First-principles data

We ran harmonic transition-state theory on optB88-vdW//rev-vdW-DF2 on hfac* + N2H4* → Hhfac* + NH2NH* on Ru(0001) (Hhfac: hexafluoroacetylacetone (enol), hfac: hexafluoroacetylacetonate) (remark: the same calculation in rev-vdW-DF2 missed its lab check on barriers; a lower minimum lies just before the saddle) and found that its common logarithm of the rate constant of the forward reaction in s⁻¹ per site, at 200 °C and unit coverages is 10.2, its common logarithm of the rate constant of the forward reaction in s⁻¹ per site, at 300 °C and unit coverages is 10.6 and its common logarithm of the rate constant of the forward reaction in s⁻¹ per site, at 400 °C and unit coverages is 10.8.